Calculated properties

Crystal & Symmetry & Functional & Computed E$_g$ [eV] & expt. \\
\hline
SnGe$_2$As$_3$ & C2/m, No. 12 & HSE06 hybrid DFT & 0.52 & - \\
EuLiFr$_2$Br$_6$ & Fm$\bar{3}$m, No. 225 & r2SCAN+rVV10 & 0.20 & - \\
ZnAg & Cmcm, No. 63 & r2SCAN meta-GGA & 0.00 & ZnAg (phase not stated): band gap = 0 eV (metallic, no gap) \\
FeScGeH & P4/nmm, No. 129 & r2SCAN meta-GGA & 0.00 & - \\
Rh$_6$LaGe$_3$As & P$\bar{6}$m2, No. 187 & HSE06 hybrid DFT & 0.00 & - \\
In$_2$Ni$_4$YCa & Pmm2, No. 25 & r2SCAN meta-GGA & 0.00 & - \\
LaCa$_3$S$_4$ & Cmmm, No. 65 & r2SCAN meta-GGA & 0.00 & - \\
ordered Rb$_{0.5}$K$_{0.5}$AsS$_2$ & C2, No. 5 & HSE06 hybrid DFT & 2.63 & - \\